Calculated properties

Crystal	Space group	Case	Method	Remark	Result
(001) AgS₂ surface	No. 205	12.2 Å thick	GGA-PBEsol	-	density of states within about 0.2 eV of the Fermi level 0.492 states/eV per atom
BaCa₂MgSi₂O₈	No. 147	-	r2SCAN0	-	calculated widest gap near the Fermi level 8.167 eV; calculated gap between filled and empty levels 8.167 eV
Hf2TaZr3GaBi2	Amm2	-	r2SCAN meta-GGA	-	density of states within about 0.4 eV of the Fermi level 0.567 states/eV per atom
Y₄CNS₂	No. 164	neutral antisite C on the S sublattice (C_S), 32 atoms per supercell, pure elements as reference	GGA-PBEsol	doubtful	formation energy 5.3 eV